Computed values

tetragonal LaRu2GeSi in I4mm, no. 107, neutral La monovacancy, 25-atom cell, from the pure elements
functional: HSE
remark: doubtful: it includes the strain energy of another functional's geometry
E_form: 5.41 eV

BaPtPdAl2 in Cmme, Rb substituting for Ba, 1 in 6
functional: r²SCAN
substitution energy: 1.85 eV

tetragonal Nb2WCrC2 in P4mm, no. 99, (110) slab, 6.7 Å film
functional: HSE
vacuum work function: 4.45 eV

orthorhombic B5N4P in Imm2, no. 44, neutral B monovacancy (next to 3 N), 70-atom cell, from the pure elements
functional: GGA-PBEsol
remark: doubtful: the cell isn't fully relaxed
E_form: 3.06 eV

hexagonal Mn4SnSb3 in P-6m2, no. 187, In on the Sn site, 1 in 4
functional: r²SCAN
DOS within ~0.4 eV of E_F: 0.426 states/eV per atom
spin polarization near the Fermi level: 4.62 %
total spin moment per cell: 57.69 μ_B
maximum spin magnetic moment on a single atom: 3.986 μ_B

tetragonal La2Cu3ZnAl4 in P-4m2, no. 115, neutral antisite Zn on the Cu sublattice (4-fold site), 30-atom cell, from the pure elements
functional: r²SCAN
E_form: -0.32 eV

La8GeTe4S3 in R-3m, neutral La vacancy (next to 3 S and 3 Te), 32-atom cell, from the pure elements
functional: BEEF-vdW
remark: doubtful: it includes the strain energy of another functional's geometry
E_form: 1.98 eV

rhombohedral YSc4CuS8 in R3m, no. 160, Br on the S site (next to 1 Cu and 3 Sc), 1 in 16
functional: BEEF-vdW
remark: doubtful: it includes the strain energy of another functional's geometry
substitution energy: 0.42 eV

orthorhombic LaSc2BiO6 in Pmm2, no. 25, neutral O monovacancy (next to 2 Bi and 2 Sc), 30-atom cell, from the pure elements
functional: GGA-PBEsol
E_form: 4.14 eV

triclinic AuSnAs in P1, no. 1, neutral antisite As on the Au sublattice, 36-atom cell
functional: B3PW91
remark: doubtful
calculated largest E_g near the Fermi energy: 0.766 eV
calculated HOMO-LUMO gap: 0.766 eV

trigonal ordered GaSe0.5S0.5 in P-3m1, no. 164, atomically thin sheet, 3 layers
functional: HSE06@PBE
remark: doubtful
ionization potential (IP): 5.89 eV

tetragonal ScHfPt6 in P4/mmm, no. 123, neutral Hf monovacancy, 32-atom cell
functional: HSE
DOS within ~0.4 eV of E_F: 0.513 states/eV per atom

rhombohedral Ti5RuAlC3 in R3m, no. 160
functional: r²SCAN
DOS within ~0.4 eV of E_F: 0.443 states/eV per atom

tetragonal PdAl4Si in I41/amd, no. 141, (110) slab, 6.3 Å film
functional: DFT-LDA
vacuum work function: 4.45 eV

Ni2Au3CuSn6 in P-31m, (11-20) surface, 10.7 Å film
functional: HSE12
calculated bandgap energy: 0.00 eV

Pd2P in Fm-3m
functional: PET-OMat-S (machine-learned potential)
bulk elastic modulus: 153 GPa

tetragonal HfGeSe in P4/nmm, no. 129, (100) slab, 11.1 Å film
functional: r²SCAN+D3(BJ)-ATM
electron affinity (EA): 4.38 eV

TiTa2Ru5Al2 in P4/mmm, (101) surface, 12.1 Å film
functional: MACE-MPA-0 (machine-learned potential)
surface energy per unit area: 2.77 J m⁻²

tetragonal BaAg2BSe4 in I-42m, no. 121, (100) slab, 10.2 Å film
functional: r²SCAN
vacuum work function: 5.25 eV

monoclinic SrPb2O2Cl2 in C2/m, no. 12
functional: r²SCAN+rVV10
lattice parameter a: 13.25 Å
b-axis length: 3.880 Å
lattice parameter c: 8.109 Å

NiCo2Te4 in I41/amd
functional: revTPSS
DOS within ~0.4 eV of E_F: 0.427 states/eV per atom

tetragonal SrMgPdGe2 in I-4m2, no. 119
functional: GGA-PBEsol
DOS within ~0.4 eV of E_F: 0.371 states/eV per atom

orthorhombic Mg5Rh2Pt in Pbam, no. 55, neutral Mg monovacancy (13-fold site), 32-atom cell, from the pure elements
functional: GGA-PBEsol
E_form: 2.36 eV

tetragonal HfZr4Zn in P4/mmm, no. 123, (101) slab, 12.2 Å film
functional: SOGGA
remark: doubtful: it includes the strain energy of another functional's geometry
surface energy per unit area: 1.99 J m⁻²